With transition-state theory on HSE06-D3(BJ)//r²SCAN+rVV10, we obtain for the reaction SiH4(g) + H* → SiH3* + H2(g) (exchange with a surface group; the molecule's Si atom gives one of its own H atoms to the leaving group, and takes the surface's) at a surface Si atom on H-terminated Si(001)-(2×1) under −3.0% in-plane strain (in-plane supercell area 2.22 nm²) (remark: not checked against measurements) a log₁₀ of the rate of crossing the barrier from the gas, per free site, in s⁻¹, at p = 1 Torr and T = 400 °C of -10.8, a log₁₀ of the rate of crossing the barrier from the gas, per free site, in s⁻¹, at p = 1 Torr and T = 600 °C of -6.9, a log₁₀ of the rate of crossing the barrier from the gas, per free site, in s⁻¹, at p = 1 Torr and T = 800 °C of -4.5, a log₁₀ of the rate of crossing the barrier from the gas, per free site, in s⁻¹, at p = 1 Torr and T = 1000 °C of -2.7 and a log10 of the rate coefficient in s⁻¹ for crossing the barrier out of the adsorbed state at 400 °C of -3.6.